With r2SCAN on HSE06 geometries, we obtain for Rh substituting for Ti in tetragonal O3SrTi (I4/mcm) (charge 0, spin 1/2, about C1 symmetry, nucleus: Sr with 12 O at 2.64 to 2.88 Å, 3.36 Å from the atom with the most spin) (remark: some of the distortion may be the host's own; the isotropic part lacks core polarization) an isotropic HFC of ⁸⁷Sr of -0.72 MHz and a b(⁸⁷Sr) (hyperfine convention A∥ = a + 2b) of -0.21 MHz.
Calculations on S substituting for O next to Sr substituting for Hf in monoclinic HfO2 (P21/c) (charge -1, spin 1/2, on the O site with 3 Hf at a mean 2.08 Å, about C1 symmetry, nucleus: Sr with 6 O at 2.27 to 2.47 Å and 1 S at 2.92 Å, part of the defect, 2.92 Å from the atom with the most spin) with DD-PBE0 on HSE06 geometries (remark: this charge is never the stable one; the isotropic part lacks core polarization) yield an isotropic HFC of ⁸⁷Sr of -4.92 MHz and a b(⁸⁷Sr) (hyperfine convention A∥ = a + 2b) of -2.17 MHz.
Calculations on Sr substituting for Ga in monoclinic Ga2O3 (charge +1, spin 1, on the Ga site with 6 O at a mean 2.00 Å, about Cs symmetry, nucleus: Sr with 7 O at 2.25 to 2.87 Å, part of the defect, 2.39 Å from the atom with the most spin) with r2SCAN on HSE06 geometries (remark: a lower, rearranged state exists; the isotropic part lacks core polarization) yield an isotropic HFC of ⁸⁷Sr of -6.68 MHz and a b(⁸⁷Sr) (hyperfine convention A∥ = a + 2b) of -2.56 MHz.